{"formula": "GaInN2", "sg": "R-3m", "xc": "DFT-PBEsol", "bulk modulus B_0 [GPa]": 200}
{"formula": "YPd3B", "sg": "Pm-3m", "xc": "DFT-PBEsol", "bulk modulus B_0 [GPa]": 161}
{"formula": "Nb3W3Co6Ag", "sg": "Cm", "xc": "PET-OMat-S (machine-learned potential)", "bulk modulus B_0 [GPa]": 209}
{"formula": "Heusler MnNi2Sb", "sg": "Fm-3m", "xc": "DFT (r2SCAN)", "bulk modulus B_0 [GPa]": 150}